## In4Ga2AsP3Sb2 [P1]
r²SCAN+D3(BJ) results
harmonic average of the effective mass of holes over crystal directions: 0.084 mₑ
energy relative to the composition-weighted average of In2GaAs2Sb and In2GaP2Sb in their Cm forms: -1.775 meV per atom

## AlAsO4 [No. 216]
r²SCAN-L results
remark: doubtful
harmonic average of the effective mass of holes over crystal directions: 1.873 mₑ

## ordered W0.5Mo0.5Te0.5Se1.5 [No. 6]
rVV10 results
harmonic average of the effective mass of holes over crystal directions: 1.063 mₑ
VRH shear modulus G: 29.04 GPa
VRH-averaged elastic modulus E: 72.17 GPa
maximum zone-centre vibrational frequency of the computational cell: 315.7 cm^-1
energy relative to the composition-weighted average of WMoSe4 and WMoTe4 in their P-6m2 forms: 12.59 meV per atom
Poisson's ratio (Voigt–Reuss–Hill average): 0.243

## Ge2Nb2O7 [C2/m]
DFT (PBEsol) results
harmonic average of the effective mass of holes over crystal directions: 1.197 mₑ

## ordered In0.5Al0.25Ga0.25Te0.25Se0.75 [No. 8]
r2SCAN meta-GGA results
harmonic average of the effective mass of holes over crystal directions: 0.589 mₑ
energy relative to the composition-weighted average of In2AlGaSe4 and In2AlGaTe4 in their Cm forms: 9.583 meV per atom

## As4Te3SeCl4 [No. 1]
rVV10 results
harmonic average of the effective mass of holes over crystal directions: 0.466 mₑ
VRH shear modulus G: 13.20 GPa
VRH-averaged elastic modulus E: 34.28 GPa
maximum zone-centre vibrational frequency of the computational cell: 230.7 cm^-1
Poisson's ratio (Voigt–Reuss–Hill average): 0.299

## ordered Mg0.875Hg0.125O [No. 47]
MVS results
remark: doubtful
harmonic average of the effective mass of holes over crystal directions: 0.937 mₑ

## CdGaSbS [No. 160]
r2SCAN meta-GGA results
harmonic average of the effective mass of holes over crystal directions: 0.125 mₑ

## Sr3S2Te [No. 164]
PBEsol+D3(BJ) results
harmonic average of the effective mass of holes over crystal directions: 0.473 mₑ
VRH shear modulus G: 31.87 GPa
VRH-averaged elastic modulus E: 79.10 GPa
stiffness matrix element C11: 90.40 GPa
stiffness matrix element C12: 25.45 GPa

## Sr2ZrPdO6 [No. 225]
r²SCAN+D3(BJ) results
remark: doubtful
harmonic average of the effective mass of holes over crystal directions: 2.068 mₑ

## ScAuS2 [No. 160]
r2SCAN meta-GGA results
harmonic average of the effective mass of holes over crystal directions: 0.437 mₑ
relative energy vs. the R-3m polymorph: 140.0 meV per atom

## ordered RhBiSe0.25S0.75 [No. 146]
DFT (PBEsol) results
harmonic average of the effective mass of holes over crystal directions: 0.346 mₑ
VRH shear modulus G: 63.64 GPa
VRH-averaged elastic modulus E: 163.6 GPa
maximum zone-centre vibrational frequency of the computational cell: 303.5 cm^-1
energy relative to the composition-weighted average of RhBiSe and RhBiS in their P213 forms: 6.806 meV per atom
Poisson's ratio (Voigt–Reuss–Hill average): 0.285

## ordered Na1.75Li0.25Te [No. 215]
r2SCAN meta-GGA results
harmonic average of the effective mass of holes over crystal directions: 0.722 mₑ
energy relative to the composition-weighted average of Li2Te and Na2Te in their Fm-3m forms: 15.22 meV per atom

## Ga6ScAlO12 [R-3]
r2SCAN meta-GGA results
remark: doubtful
harmonic average of the effective mass of holes over crystal directions: 2.327 mₑ

## AgPN2 [No. 122]
r²SCAN+rVV10 results
harmonic average of the effective mass of holes over crystal directions: 1.280 mₑ

## CsKScBiS4 [No. 10]
r²SCAN+D3(BJ) results
harmonic average of the effective mass of holes over crystal directions: 0.821 mₑ

## Sb2S2Se [No. 166]
LDA (VWN) results
harmonic average of the effective mass of holes over crystal directions: 0.524 mₑ

## ordered CsCaAs0.5P0.5 [No. 99]
mBEEF results
remark: doubtful
harmonic average of the effective mass of holes over crystal directions: 1.441 mₑ

## CsNaZnS2 [I-4m2]
r2SCAN meta-GGA results
remark: doubtful
harmonic average of the effective mass of holes over crystal directions: 0.976 mₑ

## Cs2MgI3Br [No. 71]
DFT (PBEsol) results
remark: doubtful
harmonic average of the effective mass of holes over crystal directions: 2.909 mₑ

## NaAl2BiO6 [No. 146]
DFT (PBEsol) results
remark: doubtful
harmonic average of the effective mass of holes over crystal directions: 2.959 mₑ

## GeZr2S3Se3 [No. 156]
TASK results
harmonic average of the effective mass of holes over crystal directions: 0.388 mₑ

## Na2CuAg3Cl6 [No. 5]
DFT (PBEsol) results
remark: doubtful
harmonic average of the effective mass of holes over crystal directions: 2.306 mₑ

## PbHg2ZnS4 [No. 121]
DFT (PBEsol) results
harmonic average of the effective mass of holes over crystal directions: 0.692 mₑ
VRH shear modulus G: 7.94 GPa
VRH-averaged elastic modulus E: 22.75 GPa
stiffness matrix element C11: 74.46 GPa
stiffness matrix element C12: 55.95 GPa

## CaSnSSe [No. 25]
LMBJ results
remark: doubtful
harmonic average of the effective mass of holes over crystal directions: 0.135 mₑ

## Al3As2Sb [I-4m2]
TASK results
harmonic average of the effective mass of holes over crystal directions: 0.278 mₑ

## MgTlBi [No. 216]
r2SCAN meta-GGA results
remark: doubtful
harmonic average of the effective mass of holes over crystal directions: 0.126 mₑ

## Pb3Sn2ZnTe6 [No. 12]
r2SCAN meta-GGA results
remark: doubtful
harmonic average of the effective mass of holes over crystal directions: 0.108 mₑ

## YTlGeI6 [No. 149]
DFT (PBEsol) results
harmonic average of the effective mass of holes over crystal directions: 2.291 mₑ
VRH shear modulus G: 5.67 GPa
VRH-averaged elastic modulus E: 15.10 GPa
stiffness matrix element C11: 28.70 GPa
stiffness matrix element C12: 15.62 GPa

## Rb2YScS4 [No. 164]
WC results
harmonic average of the effective mass of holes over crystal directions: 0.633 mₑ

## LaLuTa2O8 [No. 5]
r2SCAN meta-GGA results
harmonic average of the effective mass of holes over crystal directions: 1.918 mₑ

## Li2MgI4 [No. 12]
r2SCAN meta-GGA results
harmonic average of the effective mass of holes over crystal directions: 0.774 mₑ